Computed values

Q: What does DFT (PBEsol) give for Zn diffusion along the coincident-site Mo(110)/Si3N4(0001) heterointerface (β-Si3N4) (15:2 surface unit cells, twist angle 19.5°, in-plane strain in Si3N4 of 3.6% and 1.5%) (remark: the same calculation in r2SCAN missed its lab check; an idealized interface)?
A: The segregation energy relative to the most stable site in bulk Mo (negative = favourable) is -0.70 eV.

Task: estimate the DFT (PBEsol) result for solute Sn at the Σ11 (113) [1-10] symmetric tilt boundary of a bcc Mo bicrystal (number of solute atoms per unit GB area = 1.01 nm⁻²) (remark: the same calculation in r2SCAN missed its lab check).
Answer: segregation energy at the most stable site, relative to the most stable site in bulk Mo (negative = bound) -1.27 eV

Q: What does RPBE give for W diffusion along the coincidence interface of Mo(001) with TiN(001) (8:9 surface unit cells, twist angle 45°, in-plane strain in TiN of -0.7% and -0.7%) (remark: the same calculation in r2SCAN missed its lab check; an idealized interface)?
A: The segregation energy relative to the most stable site in bulk Mo (negative = favourable) is 0.15 eV.